Calculated properties

| crystal | system | theory | remark | barrier to jump into a neighbouring Ta vacancy [eV] |
|---|---|---|---|---|
| W on Ta's site in amorphous Ru37Ta37N26 | mean over sites | RPBE on r²SCAN geometries | not checked against measurements; a learned potential made the glass; only 2 sites gave a value; sites were chosen for an easy hop of the host's atom | 1.67 |